Q: What does DFT (r2SCAN) give for tetragonal EuTiO<sub>3</sub>?
A: The Drude plasma frequency is 0.58 eV, the rms Fermi velocity ⟨v_F²⟩^(1/2) is 0.96 ×10⁵ m/s and the λ × ρ<sub>0</sub> is 194 ×10⁻¹⁶ Ω m².

Task: estimate the DFT (r2SCAN) result for intermetallic LaYMg<sub>17</sub> in R3m, rhombohedral.
Answer: Drude plasma frequency 3.06 eV, rms Fermi velocity ⟨v_F²⟩^(1/2) 4.94 ×10⁵ m/s, λ × ρ<sub>0</sub> 27.4 ×10⁻¹⁶ Ω m², smallest intraband plasma frequency 2.96 eV, plasma frequency along the direction where it is highest 3.26 eV and ρλ product along the best axis 24.7 ×10⁻¹⁶ Ω m²

Task: estimate the DFT (r2SCAN) result for zirconium osmium phosphide (ZrOsP) in P-62m, hexagonal.
Answer: Drude plasma frequency 2.98 eV, rms Fermi velocity ⟨v_F²⟩^(1/2) 2.64 ×10⁵ m/s, λ × ρ<sub>0</sub> 16.6 ×10⁻¹⁶ Ω m², smallest intraband plasma frequency 1.94 eV, plasma frequency along the direction where it is highest 4.38 eV and ρλ product along the best axis 8.21 ×10⁻¹⁶ Ω m²

Task: estimate the DFT (r2SCAN) result for intermetallic ScAgZn<sub>14</sub> in Amm2, orthorhombic.
Answer: Drude plasma frequency 5.29 eV, rms Fermi velocity ⟨v_F²⟩^(1/2) 7.24 ×10⁵ m/s, λ × ρ<sub>0</sub> 14.0 ×10⁻¹⁶ Ω m², smallest intraband plasma frequency 4.85 eV, plasma frequency along the direction where it is highest 5.60 eV and ρλ product along the best axis 13.3 ×10⁻¹⁶ Ω m²

Task: estimate the DFT (r2SCAN) result for ScTaGe in P4/nmm.
Answer: Drude plasma frequency 3.67 eV, rms Fermi velocity ⟨v_F²⟩^(1/2) 4.74 ×10⁵ m/s, λ × ρ<sub>0</sub> 18.7 ×10⁻¹⁶ Ω m², smallest intraband plasma frequency 2.50 eV, plasma frequency along the direction where it is highest 4.13 eV and ρλ product along the best axis 15.5 ×10⁻¹⁶ Ω m²

Task: estimate the DFT (r2SCAN) result for intermetallic Sc<sub>2</sub>Pd<sub>2</sub>Sn in R-3m, rhombohedral.
Answer: Drude plasma frequency 1.59 eV, rms Fermi velocity ⟨v_F²⟩^(1/2) 3.05 ×10⁵ m/s, λ × ρ<sub>0</sub> 61.6 ×10⁻¹⁶ Ω m², smallest intraband plasma frequency 0.94 eV, plasma frequency along the direction where it is highest 1.83 eV and ρλ product along the best axis 46.5 ×10⁻¹⁶ Ω m²

Task: estimate the DFT (r2SCAN) result for Nb5Rh4Ir in P4/mmm.
Answer: Drude plasma frequency 7.02 eV, rms Fermi velocity ⟨v_F²⟩^(1/2) 6.16 ×10⁵ m/s, λ × ρ<sub>0</sub> 6.46 ×10⁻¹⁶ Ω m², smallest intraband plasma frequency 6.53 eV, plasma frequency along the direction where it is highest 7.26 eV and ρλ product along the best axis 5.91 ×10⁻¹⁶ Ω m²

Task: estimate the DFT (r2SCAN) result for intermetallic YCu<sub>2</sub>Zn<sub>5</sub> in Immm, orthorhombic.
Answer: Drude plasma frequency 6.45 eV, rms Fermi velocity ⟨v_F²⟩^(1/2) 8.12 ×10⁵ m/s, λ × ρ<sub>0</sub> 9.99 ×10⁻¹⁶ Ω m², smallest intraband plasma frequency 5.58 eV, plasma frequency along the direction where it is highest 6.96 eV and ρλ product along the best axis 8.77 ×10⁻¹⁶ Ω m²

Q: What does DFT (r2SCAN) give for intermetallic Co<sub>7</sub>Ir in Fm-3m, cubic?
A: The Drude plasma frequency is 6.16 eV, the rms Fermi velocity ⟨v_F²⟩^(1/2) is 4.93 ×10⁵ m/s, the λ × ρ<sub>0</sub> is 7.48 ×10⁻¹⁶ Ω m² and the transport spin polarization is 20 %.

Q: What does DFT (r2SCAN) give for intermetallic Sr<sub>2</sub>MgPt in Cmcm, orthorhombic?
A: The Drude plasma frequency is 3.05 eV, the rms Fermi velocity ⟨v_F²⟩^(1/2) is 4.03 ×10⁵ m/s, the λ × ρ<sub>0</sub> is 24.1 ×10⁻¹⁶ Ω m², the smallest intraband plasma frequency is 2.96 eV, the plasma frequency along the direction where it is highest is 3.17 eV and the ρλ product along the best axis is 22.8 ×10⁻¹⁶ Ω m².

Q: What does DFT (r2SCAN) give for intermetallic HfMn<sub>5</sub>Al<sub>7</sub> in Imm2, orthorhombic?
A: The Drude plasma frequency is 1.57 eV, the rms Fermi velocity ⟨v_F²⟩^(1/2) is 1.62 ×10⁵ m/s, the λ × ρ<sub>0</sub> is 35.4 ×10⁻¹⁶ Ω m², the smallest intraband plasma frequency is 1.48 eV, the plasma frequency along the direction where it is highest is 1.70 eV and the ρλ product along the best axis is 31.4 ×10⁻¹⁶ Ω m².

Q: What does DFT (r2SCAN) give for intermetallic NiAl<sub>14</sub> in P4<sub>2</sub>/mnm, tetragonal?
A: The Drude plasma frequency is 6.14 eV, the rms Fermi velocity ⟨v_F²⟩^(1/2) is 7.77 ×10⁵ m/s, the λ × ρ<sub>0</sub> is 10.7 ×10⁻¹⁶ Ω m², the smallest intraband plasma frequency is 6.03 eV, the plasma frequency along the direction where it is highest is 6.37 eV and the ρλ product along the best axis is 10.0 ×10⁻¹⁶ Ω m².

Task: estimate the DFT (r2SCAN) result for Ca2TiNi3As4 in P-4m2.
Answer: Drude plasma frequency 2.74 eV, rms Fermi velocity ⟨v_F²⟩^(1/2) 3.57 ×10⁵ m/s, λ × ρ<sub>0</sub> 28.5 ×10⁻¹⁶ Ω m², smallest intraband plasma frequency 0.88 eV, plasma frequency along the direction where it is highest 3.30 eV and ρλ product along the best axis 20.2 ×10⁻¹⁶ Ω m²

Q: What does DFT (r2SCAN) give for calcium cadmium germanide (CaCdGe) in P-62m, hexagonal?
A: The Drude plasma frequency is 0.91 eV, the rms Fermi velocity ⟨v_F²⟩^(1/2) is 4.52 ×10⁵ m/s, the λ × ρ<sub>0</sub> is 292 ×10⁻¹⁶ Ω m², the smallest intraband plasma frequency is 0.78 eV, the plasma frequency along the direction where it is highest is 1.11 eV and the ρλ product along the best axis is 218 ×10⁻¹⁶ Ω m².

Q: What does DFT (r2SCAN) give for yttrium platinum germanide (YPtGe) in P-6m2, hexagonal?
A: The Drude plasma frequency is 4.78 eV, the rms Fermi velocity ⟨v_F²⟩^(1/2) is 5.96 ×10⁵ m/s, the λ × ρ<sub>0</sub> is 14.3 ×10⁻¹⁶ Ω m², the smallest intraband plasma frequency is 4.17 eV, the plasma frequency along the direction where it is highest is 5.81 eV and the ρλ product along the best axis is 8.47 ×10⁻¹⁶ Ω m².

Task: estimate the DFT (r2SCAN) result for Ca3Zn4Al7 in C2/m.
Answer: Drude plasma frequency 4.40 eV, rms Fermi velocity ⟨v_F²⟩^(1/2) 6.60 ×10⁵ m/s, λ × ρ<sub>0</sub> 17.8 ×10⁻¹⁶ Ω m², smallest intraband plasma frequency 3.75 eV, plasma frequency along the direction where it is highest 5.11 eV and ρλ product along the best axis 13.8 ×10⁻¹⁶ Ω m²

Q: What does DFT (r2SCAN) give for YPt2Ga2 in I4/mmm?
A: The Drude plasma frequency is 6.21 eV, the rms Fermi velocity ⟨v_F²⟩^(1/2) is 7.46 ×10⁵ m/s, the λ × ρ<sub>0</sub> is 9.97 ×10⁻¹⁶ Ω m², the smallest intraband plasma frequency is 5.23 eV, the plasma frequency along the direction where it is highest is 6.64 eV and the ρλ product along the best axis is 8.43 ×10⁻¹⁶ Ω m².

Q: What does DFT (r2SCAN) give for intermetallic TaMoRh<sub>6</sub> in P4/mmm, tetragonal?
A: The Drude plasma frequency is 5.23 eV, the rms Fermi velocity ⟨v_F²⟩^(1/2) is 5.15 ×10⁵ m/s, the λ × ρ<sub>0</sub> is 9.85 ×10⁻¹⁶ Ω m², the smallest intraband plasma frequency is 5.01 eV, the plasma frequency along the direction where it is highest is 5.33 eV and the ρλ product along the best axis is 9.58 ×10⁻¹⁶ Ω m².

Task: estimate the DFT (r2SCAN) result for yttrium zirconium iron boride (YZrFe<sub>8</sub>B<sub>2</sub>) in P6/mmm, hexagonal.
Answer: Drude plasma frequency 3.47 eV, rms Fermi velocity ⟨v_F²⟩^(1/2) 3.34 ×10⁵ m/s, λ × ρ<sub>0</sub> 15.6 ×10⁻¹⁶ Ω m², smallest intraband plasma frequency 3.06 eV, plasma frequency along the direction where it is highest 4.17 eV and ρλ product along the best axis 13.7 ×10⁻¹⁶ Ω m²

Q: What does DFT (r2SCAN) give for chromium iridium phosphide (CrIrP) in Pnma, orthorhombic?
A: The Drude plasma frequency is 0.35 eV, the rms Fermi velocity ⟨v_F²⟩^(1/2) is 1.46 ×10⁵ m/s, the λ × ρ<sub>0</sub> is 679 ×10⁻¹⁶ Ω m², the smallest intraband plasma frequency is 0.33 eV, the plasma frequency along the direction where it is highest is 0.37 eV and the ρλ product along the best axis is 535 ×10⁻¹⁶ Ω m².

Task: estimate the r2SCAN+U result for CoCrTeO<sub>6</sub> in P-31c, trigonal.
Answer: Drude plasma frequency 1.08 eV, rms Fermi velocity ⟨v_F²⟩^(1/2) 1.30 ×10⁵ m/s, λ × ρ<sub>0</sub> 64.3 ×10⁻¹⁶ Ω m², smallest intraband plasma frequency 0.75 eV, plasma frequency along the direction where it is highest 1.21 eV and ρλ product along the best axis 59.1 ×10⁻¹⁶ Ω m²

Q: What does DFT (r2SCAN) give for intermetallic Sc<sub>8</sub>RuBi<sub>2</sub> in Immm, orthorhombic?
A: The Drude plasma frequency is 1.89 eV, the rms Fermi velocity ⟨v_F²⟩^(1/2) is 2.11 ×10⁵ m/s, the λ × ρ<sub>0</sub> is 32.5 ×10⁻¹⁶ Ω m², the smallest intraband plasma frequency is 1.37 eV, the plasma frequency along the direction where it is highest is 2.43 eV and the ρλ product along the best axis is 21.0 ×10⁻¹⁶ Ω m².

Task: estimate the DFT (r2SCAN) result for YPd3Zn2 in P63/mmc.
Answer: Drude plasma frequency 5.22 eV, rms Fermi velocity ⟨v_F²⟩^(1/2) 6.30 ×10⁵ m/s, λ × ρ<sub>0</sub> 12.3 ×10⁻¹⁶ Ω m², smallest intraband plasma frequency 4.64 eV, plasma frequency along the direction where it is highest 5.49 eV and ρλ product along the best axis 10.8 ×10⁻¹⁶ Ω m²

Task: estimate the DFT (r2SCAN) result for intermetallic ScCu<sub>2</sub>Zn<sub>9</sub> in I4<sub>1</sub>/amd, tetragonal.
Answer: Drude plasma frequency 4.17 eV, rms Fermi velocity ⟨v_F²⟩^(1/2) 6.36 ×10⁵ m/s, λ × ρ<sub>0</sub> 19.6 ×10⁻¹⁶ Ω m², smallest intraband plasma frequency 3.70 eV, plasma frequency along the direction where it is highest 4.39 eV and ρλ product along the best axis 17.9 ×10⁻¹⁶ Ω m²

Q: What does DFT (r2SCAN) give for titanium nickel tin antimonide (Ti<sub>2</sub>Ni<sub>2</sub>SnSb) in R3m, rhombohedral?
A: The Drude plasma frequency is 2.73 eV, the rms Fermi velocity ⟨v_F²⟩^(1/2) is 2.92 ×10⁵ m/s, the λ × ρ<sub>0</sub> is 20.0 ×10⁻¹⁶ Ω m², the smallest intraband plasma frequency is 2.65 eV, the plasma frequency along the direction where it is highest is 2.87 eV and the ρλ product along the best axis is 18.1 ×10⁻¹⁶ Ω m².

Task: estimate the DFT (r2SCAN) result for Y5IrAg4 in P4/mmm.
Answer: Drude plasma frequency 4.60 eV, rms Fermi velocity ⟨v_F²⟩^(1/2) 5.25 ×10⁵ m/s, λ × ρ<sub>0</sub> 13.0 ×10⁻¹⁶ Ω m², smallest intraband plasma frequency 4.27 eV, plasma frequency along the direction where it is highest 4.75 eV and ρλ product along the best axis 11.8 ×10⁻¹⁶ Ω m²

Q: What does DFT (r2SCAN) give for intermetallic NbVIrPt in Pmmm, orthorhombic?
A: The Drude plasma frequency is 4.82 eV, the rms Fermi velocity ⟨v_F²⟩^(1/2) is 4.84 ×10⁵ m/s, the λ × ρ<sub>0</sub> is 11.2 ×10⁻¹⁶ Ω m², the smallest intraband plasma frequency is 4.62 eV, the plasma frequency along the direction where it is highest is 5.12 eV and the ρλ product along the best axis is 10.5 ×10⁻¹⁶ Ω m².

Task: estimate the DFT (r2SCAN) result for Nb2W in I4/mmm.
Answer: Drude plasma frequency 7.39 eV, rms Fermi velocity ⟨v_F²⟩^(1/2) 5.87 ×10⁵ m/s, λ × ρ<sub>0</sub> 6.06 ×10⁻¹⁶ Ω m², smallest intraband plasma frequency 6.28 eV, plasma frequency along the direction where it is highest 7.88 eV and ρλ product along the best axis 5.35 ×10⁻¹⁶ Ω m²

Task: estimate the DFT (r2SCAN) result for intermetallic BaPt<sub>2</sub>Zn<sub>4</sub> in P4<sub>2</sub>/mnm, tetragonal.
Answer: Drude plasma frequency 4.81 eV, rms Fermi velocity ⟨v_F²⟩^(1/2) 7.84 ×10⁵ m/s, λ × ρ<sub>0</sub> 17.5 ×10⁻¹⁶ Ω m², smallest intraband plasma frequency 4.11 eV, plasma frequency along the direction where it is highest 5.97 eV and ρλ product along the best axis 11.9 ×10⁻¹⁶ Ω m²

Task: estimate the DFT (r2SCAN) result for calcium gallium germanide (CaGaGe) in C2/m, monoclinic.
Answer: Drude plasma frequency 3.30 eV, rms Fermi velocity ⟨v_F²⟩^(1/2) 6.32 ×10⁵ m/s, λ × ρ<sub>0</sub> 31.1 ×10⁻¹⁶ Ω m², smallest intraband plasma frequency 2.80 eV, plasma frequency along the direction where it is highest 4.12 eV and ρλ product along the best axis 22.6 ×10⁻¹⁶ Ω m²

Task: estimate the DFT (r2SCAN) result for intermetallic V<sub>4</sub>W<sub>3</sub>Cr<sub>2</sub> in C2/m, monoclinic.
Answer: Drude plasma frequency 5.65 eV, rms Fermi velocity ⟨v_F²⟩^(1/2) 4.73 ×10⁵ m/s, λ × ρ<sub>0</sub> 8.07 ×10⁻¹⁶ Ω m², smallest intraband plasma frequency 5.43 eV, plasma frequency along the direction where it is highest 5.97 eV and ρλ product along the best axis 7.45 ×10⁻¹⁶ Ω m²

Q: What does DFT (r2SCAN) give for intermetallic ZnAl in R-3m, rhombohedral?
A: The Drude plasma frequency is 11.26 eV, the rms Fermi velocity ⟨v_F²⟩^(1/2) is 16.3 ×10⁵ m/s, the λ × ρ<sub>0</sub> is 6.46 ×10⁻¹⁶ Ω m², the smallest intraband plasma frequency is 11.11 eV, the plasma frequency along the direction where it is highest is 11.56 eV and the ρλ product along the best axis is 6.25 ×10⁻¹⁶ Ω m².